Simulation summary

When NaAg2GeF8 (No. 10) is calculated with r2SCAN+rVV10 shifted to the HSE06 gap, the efficiency of an ideal solar cell 0.5 μm thick by direct absorption is 15.8 %.